reaction [ZrF(OH)(H2O)6]²⁺ ⇌ [ZrF(OH)2(H2O)4]⁺ + H2O + H⁺ in aqueous solution / ωB97M-V/C-PCM//B3LYP-D4 with no outer waters and a literature proton hydration energy (remark: the same calculation in ωB97M-V/SMD missed its lab check) / negative base-10 logarithm of the acid dissociation constant at 25 °C: -8.0
t-HfO2 (P42/nmc), in-plane lattice fixed to the polar phase's (111) plane at 0% biaxial strain, most stable orientation of this phase / r2SCAN+rVV10 (remark: this method missed its lab check; functionals disagree widely) / direction-averaged clamped-strain static permittivity: 82.9 / static permittivity normal to the film at fixed strain, with its fourfold axis at about 55° to the film's normal: 99.1 / lowest principal low-frequency permittivity at constant strain, electronic plus ionic: 16.7 / intermediate principal clamped static permittivity ε^S: 89.8 / highest principal static k value at fixed strain: 142.0
beta-Si3N4, complex formed by a substitutional carbon impurity at the nitrogen site and a substitutional boron impurity at the silicon site (CN–BSi), charge 0, on the N site with 3 Si at 1.73 Å, atom: C with 1 B at 1.75 Å, 1 N at 1.87 Å and 2 Si at 1.89 Å, part of the defect / DFT-r2SCAN / ground-state Bader charge of C: -1.66 e
Al(CH3CH(CH2)CH3)2(acac) adsorbed on Al/Ir-terminated IrAl(110), acac: acetylacetonate / optB88-vdW//rev-vdW-DF2 (remark: the same calculation in rev-vdW-DF2 missed its lab check on binding energies) / ΔG_ads (harmonic approximation, 200 °C, 10 Pa): -0.30 eV / ΔG_ads (harmonic approximation, 300 °C, 10 Pa): 0.07 eV / ΔG_ads (harmonic approximation, 400 °C, 10 Pa): 0.43 eV